First-principles data

rhenium beryllium silicide (Re2Be3Si) (P63/mmc); DFT-r2SCAN; K_0 259 GPa
Sc2BeGeSi (Cmmm); DFT-r2SCAN; K_0 102 GPa
copper bromide (CuBr) (P63/mmc); DFT-r2SCAN; K_0 36 GPa [lab value: CuBr (zincblende, F-43m): bulk modulus 39 GPa]
thallium silver copper telluride (TlAg2CuTe2) (P-1); r2SCAN+rVV10; K_0 38 GPa
potassium sodium titanium oxide (KNaTiO3) (C2/c); r2SCAN+rVV10; K_0 71 GPa
GdAl3 (P63/mmc); DFT-r2SCAN; K_0 72 GPa
ZrCuSiAs (P4/nmm); DFT-r2SCAN; K_0 133 GPa
LaRhZn (Pnma); DFT-r2SCAN; K_0 89 GPa
Y2ZrBe4S (R-3m); DFT-r2SCAN; K_0 96 GPa
tolovkite (IrSbS); DFT-r2SCAN; K_0 151 GPa
Hf5TaOs3Cu intermetallic (P4/nmm); DFT-r2SCAN; K_0 191 GPa
barium gadolinium thorium arsenide (Ba3Gd2Th5As10) (R-3m); r2SCAN+rVV10; K_0 74 GPa